According to DFT-r2SCAN, the TiSi2O6 (101) surface (No. 15) has a surface energy σ of 0.89 J m-2.
At the DFT-HSE06 level, NbTcTe (No. 216) shows a computed minimum vertical gap between the valence and conduction bands of 1.54 eV and a computed electronic band gap Eg with SOC included of 0.58 eV.
According to DFT-r2SCAN, LiV6O7 (No. 148) has a K0 of 184 GPa.
At the r²SCAN+rVV10 level, Cs12Mg11OsCl36 (P-31m) shows a density ρ of 3.39 g/cc, an energy above the convex hull of competing phases of 28 meV atom⁻¹ and an E_coh per atom of 3.65 eV atom⁻¹.
At the DFT-PBEsol level, Hf7Nb2N9 (No. 225) shows a shear modulus of 155 GPa and an E of 395 GPa.
At the r²SCAN+rVV10 level, the BiPt2P7F24 (12-32) surface (No. 160) shows a surface energy σ of 0.13 J m-2.
According to DFT-r2SCAN, the (210) surface of full-Heusler Fe2NbAl (Fm-3m) (no spin) (remark: may be polar) has a surface energy σ of 3.37 J m-2.
According to DFT-r2SCAN, the (121) surface of MgBeSn2P4 (I-4) has a surface energy σ of 0.87 J m-2.
According to DFT-HSE06, (CS2)(S12) (No. 166) has a computed E_gap of 3.34 eV.
At the DFT-r2SCAN level, DyYGaAlO6 (No. 2) shows an atomic volume of 10.6 Å^3/atom.
According to r²SCAN+D4, TaWSe4 (No. 10) has a density ρ of 8.71 g/cc, an energy above the convex hull of competing phases of 162 meV atom⁻¹ and a density of states at the Fermi energy of 0.52 per eV per atom. Experimentally, W0.50Ta0.50Se2 (alloy, CdCl2 type, R-3m) has a density of 8.999 g/cm³ (powder, X-ray density).
At the DFT-PBEsol level, HfZn (No. 221) shows a shear modulus of 53 GPa and an E of 139 GPa.
According to DFT-r2SCAN, MgHf3Zn2Al18 (No. 25) has an atomic volume of 16.4 Å^3/atom.
At the DFT-r2SCAN level, the CoPt2Cu (10-14) surface (No. 166) shows a surface energy σ of 1.69 J m-2.
According to vdW-DF-cx, Pb3O2(OH)2 (No. 82) has a net magnetic moment μ of 0.00 μB/atom.
According to DFT-r2SCAN, Th6Pt4Sn3 (No. 140) has a formation energy from the elements of -1.03 eV atom⁻¹.
According to r²SCAN+rVV10, GeAs2Te4 (P42/m) has a net magnetic moment μ of 0.00 μB/atom.
At the r²SCAN+rVV10 level, the Ga2SnBi2 (103) surface (No. 139) (remark: perhaps lowered by a distortion) shows a surface energy σ of 0.45 J m-2.
According to RPBE, the Zr2SiAs3 (001) surface (No. 115) (slab: large) has a ΔE_H (RPBE) of -0.28 eV, an OH adsorption energy (RPBE) of 0.29 eV and a RPBE adsorption energy of H relative to that of OH of -0.56 eV.
At the r²SCAN+rVV10 level, the (102) surface of Be4PoTe3 (I-42m) shows an IP of 5.35 eV.
According to r²SCAN+rVV10, the (011) surface of BSe (Cmc21) has a surface energy σ of 0.44 J m-2.
At the DFT-r2SCAN level, NaScSn (No. 129) shows a density ρ of 3.37 g/cc, an energy above the convex hull of competing phases of 130 meV atom⁻¹ and an E_coh per atom of 3.17 eV atom⁻¹.
At the DFT-r2SCAN level, FeCo3Pt2 (No. 123) shows an atomic volume of 12.7 Å^3/atom.
At the DFT-r2SCAN level, CoIr2 (P-3m1) shows an atomic volume of 13.3 Å^3/atom.